Simulation summary

Ti5Te4 (I4/m), (101) surface, 10.3 Å film
functional: LDA
remark: doubtful: it includes the strain energy of another functional's geometry
surface formation energy: 1.38 J/m^2

barium strontium cadmium arsenide BaSrCdAs2 (Cmc21), (110)-oriented surface, t_film = 8.7 Å
functional: PBEsol+D3(BJ)
remark: doubtful: it includes the strain energy of another functional's geometry
surface formation energy: 1.21 J/m^2